formula, functional, length of the Pb-I bond to the dissociating ligand before dissociation [Å], cumulative Wiberg-Mayer bond order of the leaving ligand to the remaining fragment, relaxed bond force constant k_relaxed for the bond that dissociates [N/m], net Bader charge on the leaving group in the reactant [e], De to unrelaxed fragments [kJ/mol]
the gas-phase reaction PbI3 → PbI2 + I, PBE0-D3(BJ), 2.811, 0.91, 104, -0.31, 98